r2SCAN+U shifted to the HSE06 gap predicts that monoclinic Li2MnSiO7C [P2_1/m] has a long-wavelength limit of the optical refractive index n_∞ of 1.85, an electronic part of the relative permittivity (ε_el) of 3.42, a n(589 nm) of 1.92, a static electronic birefringence of 0.146, a birefringence at a wavelength of 589 nm of 0.184 and an Abbe number (ν_d) of 17. r2SCAN+U shifted to the HSE06 gap predicts that rhombohedral LaMo3B4O12 [R32] has a long-wavelength limit of the optical refractive index n_∞ of 1.94, an electronic part of the relative permittivity (ε_el) of 3.78, a n(589 nm) of 1.98, a static electronic birefringence of 0.074, a birefringence at a wavelength of 589 nm of 0.080 and an Abbe number (ν_d) of 33. r2SCAN+rVV10 shifted to the HSE06 gap gives triclinic C16H19NO3 [P-1] a long-wavelength limit of the optical refractive index n_∞ of 1.69, an electronic part of the relative permittivity (ε_el) of 2.84, a n(589 nm) of 1.71, a static electronic birefringence of 0.180, a birefringence at a wavelength of 589 nm of 0.202 and an Abbe number (ν_d) of 35. r2SCAN+rVV10 shifted to the HSE06 gap predicts that NH4B3H8 [Cmcm] has a long-wavelength limit of the optical refractive index n_∞ of 1.65, an electronic part of the relative permittivity (ε_el) of 2.71, a n(589 nm) of 1.66, a static electronic birefringence of 0.081, a birefringence at a wavelength of 589 nm of 0.087 and an Abbe number (ν_d) of 49. r2SCAN shifted to the HSE06 gap + SOC predicts that KBiBeF6 [P21/m] has a long-wavelength limit of the optical refractive index n_∞ of 1.60, an electronic part of the relative permittivity (ε_el) of 2.55, a n(589 nm) of 1.62, a static electronic birefringence of 0.019, a birefringence at a wavelength of 589 nm of 0.020 and an Abbe number (ν_d) of 43. r2SCAN shifted to the HSE06 gap predicts that monoclinic CuLaCsO3 [C2/m] has a long-wavelength limit of the optical refractive index n_∞ of 2.13, an electronic part of the relative permittivity (ε_el) of 4.55, a n(589 nm) of 2.28, a static electronic birefringence of 0.586, a birefringence at a wavelength of 589 nm of 0.865 and a lowest photon energy with direct absorption coefficient α_dir ≥ 1 μm⁻¹ of 3.33 eV. r2SCAN shifted to the HSE06 gap + SOC predicts that rhombohedral Li8PoO6 [R-3] has a long-wavelength limit of the optical refractive index n_∞ of 1.93, an electronic part of the relative permittivity (ε_el) of 3.74, a n(589 nm) of 2.02, a static electronic birefringence of 0.054, a birefringence at a wavelength of 589 nm of 0.051 and an Abbe number (ν_d) of 14. r2SCAN shifted to the HSE06 gap gives monoclinic La2OSe2 [P2_1/c] a long-wavelength limit of the optical refractive index n_∞ of 2.48, an electronic part of the relative permittivity (ε_el) of 6.14, a n(589 nm) of 2.64, a static electronic birefringence of 0.074, a birefringence at a wavelength of 589 nm of 0.093 and an Abbe number (ν_d) of 12. r2SCAN+rVV10 shifted to the HSE06 gap gives trigonal LiKIBr [P3m1] a long-wavelength limit of the optical refractive index n_∞ of 1.69, an electronic part of the relative permittivity (ε_el) of 2.85, a n(589 nm) of 1.72, a static electronic birefringence of 0.016, a birefringence at a wavelength of 589 nm of 0.019 and an Abbe number (ν_d) of 31. r2SCAN+rVV10 shifted to the HSE06 gap gives monoclinic C7H7NO [P2_1/c] a long-wavelength limit of the optical refractive index n_∞ of 1.75, an electronic part of the relative permittivity (ε_el) of 3.07, a n(589 nm) of 1.79, a static electronic birefringence of 0.244, a birefringence at a wavelength of 589 nm of 0.270 and an Abbe number (ν_d) of 26. r2SCAN shifted to the HSE06 gap + SOC gives tetragonal PbBaF4 [P4/mmm] a long-wavelength limit of the optical refractive index n_∞ of 1.67, an electronic part of the relative permittivity (ε_el) of 2.77, a n(589 nm) of 1.69, a static electronic birefringence of 0.005, a birefringence at a wavelength of 589 nm of 0.005 and an Abbe number (ν_d) of 43. r2SCAN+rVV10 shifted to the HSE06 gap gives KTlS3 [Cmc21] a long-wavelength limit of the optical refractive index n_∞ of 2.49, an electronic part of the relative permittivity (ε_el) of 6.18, a n(589 nm) of 2.75, a static electronic birefringence of 0.349, a birefringence at a wavelength of 589 nm of 0.530 and a lowest photon energy with direct absorption coefficient α_dir ≥ 1 μm⁻¹ of 1.71 eV. r2SCAN+rVV10 shifted to the HSE06 gap gives triclinic C12H10BiCl3N2 [P-1] a long-wavelength limit of the optical refractive index n_∞ of 1.99, an electronic part of the relative permittivity (ε_el) of 3.95, a n(589 nm) of 2.11, a static electronic birefringence of 0.475, a birefringence at a wavelength of 589 nm of 0.656 and an Abbe number (ν_d) of 8.7. r2SCAN+rVV10 shifted to the HSE06 gap predicts that trigonal MnMg5Sb4 [P3m1] has a long-wavelength limit of the optical refractive index n_∞ of 3.54, an electronic part of the relative permittivity (ε_el) of 12.6, a n(589 nm) of 4.57, a static electronic birefringence of 0.197, a birefringence at a wavelength of 589 nm of 0.836 and a lowest photon energy with direct absorption coefficient α_dir ≥ 1 μm⁻¹ of 1.29 eV. r2SCAN+rVV10 shifted to the HSE06 gap predicts that monoclinic C15H21NO3 [P2_1] has a long-wavelength limit of the optical refractive index n_∞ of 1.69, an electronic part of the relative permittivity (ε_el) of 2.87, a n(589 nm) of 1.72, a static electronic birefringence of 0.096, a birefringence at a wavelength of 589 nm of 0.105 and an Abbe number (ν_d) of 30. r2SCAN+U shifted to the HSE06 gap predicts that trigonal RhNiNaCl6 [P-31c] has a long-wavelength limit of the optical refractive index n_∞ of 1.95, an electronic part of the relative permittivity (ε_el) of 3.78, a n(589 nm) of 2.01, a static electronic birefringence of 0.072, a birefringence at a wavelength of 589 nm of 0.088 and an Abbe number (ν_d) of 19.